| compound | case | theory | remark | isotropic ²⁵Mg hyperfine coupling a [MHz] | axial ²⁵Mg hyperfine coupling b (A∥ = a + 2b) [MHz] |
|---|---|---|---|---|---|
| baddeleyite (ZrO2) | complex formed by a Mg substitutional on Zr and a N substitutional on O, charge 0, spin 1/2, on the O site with 3 Zr at a mean 2.09 Å, about C1 symmetry, nucleus: Mg with 6 O at 2.01 to 2.30 Å and 1 N at 2.39 Å, part of the defect, 2.39 Å from the atom with the most spin | PBEsol on HSE06 geometries | the isotropic part lacks core polarization | 1.26 | -0.24 |
| rock-salt MgO | Zr substitutional on Mg, charge +1, spin 1/2, about D4h symmetry, nucleus: Mg with 6 O at 2.07 to 2.14 Å, 3.02 Å from the atom with the most spin, mean of 4 alike | HSE | the isotropic part lacks core polarization | 0.65 | -0.17 |